Compound  Space group  Case  Functional  Quadrupole coupling eQVzz/h of ²⁵Mg [MHz]  Net spin on the atom (in its Voronoi cell) [electrons]
MgO  -  Pt on the Mg site (Pt_Mg), charge -1, spin 1/2, about D4h symmetry, nucleus: Mg with 6 O at 2.09 to 2.13 Å, 2.95 Å from the atom with the most spin, mean of 4 alike  PBEsol on HSE06 geometries  -1.37  -0.002
wurtzite AlN  P63mc  Hf on Al's site next to Mg on Al's site, charge -1, spin 1/2, about Cs symmetry, nucleus: Mg with 4 N at 2.01 to 2.07 Å, part of the defect, 3.11 Å from the atom with the most spin  PBEsol on HSE06 geometries  5.54  0.001